Q: What does ωB97M-V//PBE0-D3(BJ) give for the gas-phase reaction VBr3 → VBr2 + Br (remark: the program warned about an electronic state)?
A: The DH_298 (bond dissociation enthalpy) is 255.2 kJ/mol, the Gibbs energy change on reaction at 298 K and 1 bar is 220 kJ/mol, the Gibbs energy change on reaction at 500 K and 1 bar is 196 kJ/mol and the Gibbs energy change on reaction at 700 K and 1 bar is 172 kJ/mol.

Q: What does PBE0-D3(BJ) give for the gas-phase reaction AuMe3(PH3) → AuMe3 + PH3 (remark: this method missed its lab check)?
A: The DH_298 (bond dissociation enthalpy) is 121.7 kJ/mol and the entropy of reaction, ΔS$_{rxn}$ (T = 298 K, P = 1 bar) is 151 J/(mol K).

Q: What does PBE0-D3(BJ) give for the gas-phase reaction MoCl4(thf)2 → MoCl3(thf)2 + Cl (thf: tetrahydrofuran)?
A: The DH_298 (bond dissociation enthalpy) is 290.7 kJ/mol and the entropy of reaction, ΔS$_{rxn}$ (T = 298 K, P = 1 bar) is 158 J/(mol K).

Task: estimate the ωB97M-V//PBE0-D3(BJ) result for the gas-phase reaction BH2(NHMe) → BH2 + NHMe (remark: not checked against measurements).
Answer: DH_298 (bond dissociation enthalpy) 579.3 kJ/mol, Gibbs energy change on reaction at 298 K and 1 bar 528 kJ/mol, Gibbs energy change on reaction at 500 K and 1 bar 493 kJ/mol and Gibbs energy change on reaction at 700 K and 1 bar 458 kJ/mol